hexagonal close-packed titanium, +1% uniaxial strain along [1-100] by PBE -> lowest optical phonon at the zone centre (negative if imaginary) 132.9 cm⁻¹